Computed values

tetragonal TaTi3 (I4/mmm)
functional: DFT (r2SCAN)
ρ_calc: 7.672 g/cm3
nearest-neighbor distance averaged over all atoms: 2.916 Å
lattice constant a: 4.131 Å
c-axis lattice parameter: 8.233 Å
⟨d⟩ from the Ti site to its 12 NNs: 2.918 Å

orthorhombic Pt2GaSn (Fdd2)
functional: DFT-PBEsol
ρ_calc: 13.22 g/cm3
nearest-neighbor distance averaged over all atoms: 2.594 Å
lattice constant a: 10.93 Å
unit cell dimension b: 14.06 Å
c-axis lattice parameter: 7.570 Å
⟨d⟩ from the Ga site to its 6 NNs: 2.585 Å

orthorhombic BaCu2Si (Pmmn)
functional: DFT (r2SCAN)
ρ_calc: 5.750 g/cm3
nearest-neighbor distance averaged over all atoms: 2.615 Å
lattice constant a: 4.198 Å
unit cell dimension b: 6.625 Å
c-axis lattice parameter: 6.075 Å
⟨d⟩ from the Cu site to its 6 NNs: 2.459 Å

ScPtNiGe2 (I-4m2)
functional: DFT-PBEsol
ρ_calc: 9.260 g/cm3
nearest-neighbor distance averaged over all atoms: 2.512 Å
lattice constant a: 3.930 Å
c-axis lattice parameter: 10.31 Å
⟨d⟩ from the Pt site to its 4 NNs: 2.412 Å

monoclinic Cd3MgS2Te2 (Pm)
functional: hybrid DFT (HSE06)
ρ_calc: 4.773 g/cm3
nearest-neighbor distance averaged over all atoms: 2.584 Å
lattice constant a: 7.561 Å
unit cell dimension b: 4.376 Å
c-axis lattice parameter: 7.587 Å
lattice angle β of the conventional cell: 109.3 deg

monoclinic Fe3In4 (C2/m)
functional: DFT (r2SCAN)
ρ_calc: 7.645 g/cm3
nearest-neighbor distance averaged over all atoms: 2.643 Å
lattice constant a: 12.70 Å
unit cell dimension b: 4.298 Å
c-axis lattice parameter: 5.352 Å
lattice angle β of the conventional cell: 111.2 deg

hexagonal VCrGaC (P63mc)
functional: DFT-PBEsol
ρ_calc: 6.867 g/cm3
nearest-neighbor distance averaged over all atoms: 2.126 Å
lattice constant a: 2.872 Å
c-axis lattice parameter: 12.50 Å
⟨d⟩ from the Cr site to its 3 NNs: 1.947 Å

monoclinic LaY4AlO9 (Cm)
functional: DFT (r2SCAN)
ρ_calc: 5.349 g/cm3
nearest-neighbor distance averaged over all atoms: 2.116 Å
lattice constant a: 13.70 Å
unit cell dimension b: 3.527 Å
c-axis lattice parameter: 9.113 Å
lattice angle β of the conventional cell: 110.2 deg